HSE06 gives an O vacancy near the interface of amorphous HfO2 on amorphous Al2O3 (5.2 Å into the amorphous HfO2 from interface 2, at a site bonded to 4 Hf) (remark: one site in one model; a metastable level; this method missed its lab check) a +1/0 CTL referenced to the VBM of amorphous HfO$_{2}$ of 3.75 eV, a CTL (+1/0) depth below the a-HfO$_{2}$ CBM of 1.80 eV, a +1/0 CTL referenced to the VBM of amorphous Al$_{2}$O$_{3}$ of 3.49 eV and a CTL (+1/0) depth below the a-Al$_{2}$O$_{3}$ CBM of 1.95 eV.
HSE06 gives interstitial H near the a-HfO$_{2}$/a-SiO$_{2}$ interface (depth of 4.0 Å in amorphous SiO$_{2}$ from interface 2, 1 O neighbor(s) in charge state +1, 1 Si neighbor(s) in charge state -1) (remark: one site in one model; a metastable level; its depth differs with its charge; this method missed its lab check) a +1/0 CTL referenced to the VBM of amorphous HfO$_{2}$ of 4.68 eV, a CTL (+1/0) depth below the a-HfO$_{2}$ CBM of 0.87 eV, a +1/0 CTL referenced to the VBM of amorphous SiO$_{2}$ of 5.20 eV and a CTL (+1/0) depth below the a-SiO$_{2}$ CBM of 2.28 eV.